Simulation summary

| crystal | space group | system | functional | remark | result |
|---|---|---|---|---|---|
| Ga4Al4N4As3P | No. 160 | - | PBE | - | calculated density 4.311 g/cm3; mean distance to the closest neighbouring atom 2.070 Å; cell length a 7.208 Å; lattice parameter c 17.94 Å; average distance d_avg from P to the 4 nearest atoms 2.329 Å; average distance d_avg from As to the 4 nearest atoms 2.383 Å |
| ordered Mg0.5Zn0.5Se | No. 186 | - | PBEsol | - | enthalpy of formation -0.92 eV atom⁻¹ |
| β-FeP4 | - | (001) surface, 8.2 Å slab | PBEsol | doubtful | WF 5.19 eV |
| MgZnHF3 | No. 63 | - | PBEsol | - | electron effective mass 0.92 m₀ |
| Si2CGe | No. 160 | - | PBE | - | N(E) within ~0.4 eV of E_F 0.105 states/eV per atom |
| TiW5 | No. 65 | (010) surface, 20.2 Å slab | PBEsol | - | N(E) within ~0.2 eV of E_F 0.589 states/eV per atom |
| zinc-blende Si0.5Ge0.5 | - | - | SevenNet-0 (machine-learned potential) | - | volume per atom 21.9 Å3/atom |
| spinel Sc2ZnS4 | - | - | PET-OMAD-S (machine-learned potential) | - | enthalpy of formation -1.64 eV atom⁻¹ |